r2SCAN meta-GGA run on beta-Ga2O3, C(O)-C(O) associate, q = +1, 3-fold coordinated O site, Ci symmetry finished: length of the defect's C-C bond = 1.303 Å, total spin magnetic moment = 1 μ_B